Calculated properties

Within harmonic transition-state theory on optB88-vdW//rev-vdW-DF2, the reaction CH3CHC(CH)CHCHCH* → CHCHCHCCH* + CH3CH* on Si-terminated CoSi2(111) (remark: the same calculation in rev-vdW-DF2 missed its lab check on barriers) is found to have a lg(k_fwd/s⁻¹) at 200 °C of 3.2, a lg(k_fwd/s⁻¹) at 300 °C of 5.0, a lg(k_fwd/s⁻¹) at 400 °C of 6.3 and a log10 of the reverse rate coefficient in s⁻¹ per surface site at 300 °C, for unit coverages of the reacting species of 4.3.
the reaction NH3* + Cl* → NH2* + HCl* on Al/Rh-terminated RhAl(110) was studied in harmonic transition-state theory on r2SCAN+rVV10//rev-vdW-DF2 (remark: the same calculation in rev-vdW-DF2 missed its lab check on barriers; only an estimate, as no saddle converged), where its log10 of the forward rate coefficient in s⁻¹ per surface site at 200 °C, for unit coverages of the reactants equals -3.6, its log10 of the forward rate coefficient in s⁻¹ per surface site at 300 °C, for unit coverages of the reactants equals -0.8, its log10 of the forward rate coefficient in s⁻¹ per surface site at 400 °C, for unit coverages of the reactants equals 1.1 and its log10 of the reverse rate coefficient in s⁻¹ per surface site at 300 °C, for unit coverages of the reacting species equals 11.4.